Crystal & Case & Functional & Remark & Result \\
\hline
c-diindium trioxide & indium-site boron, In site with C2 point symmetry, q = +3, N$_{unpaired}$ = 1, off-site B, no scattering by free carriers, 1×10²⁰ defects per cm³ & r2SCAN + T-matrix and Boltzmann transport & this method missed its lab check on dopants that give free carriers; the defect's scattering is probably a little low; leaves out scattering by the defect's spin or reorientation & thermal conductivity (lattice part, 200 K) 14.3 W/mK; thermal conductivity (lattice part, 400 K) 7.56 W/mK; thermal conductivity (lattice part, 600 K) 5.39 W/mK \\
zinc substituting for aluminum near the interface of amorphous Al$_{2}$O$_{3}$ on amorphous InGa$_{3}$Zn$_{2}$O$_{8}$ & 0.7 Å from interface 1 in a-Al$_{2}$O$_{3}$, coordinated by 6 O & DFT (r2SCAN) & one site in one model; shallow levels aren't counted & stable charge state across the a-InGa$_{3}$Zn$_{2}$O$_{8}$ band gap -1 e \\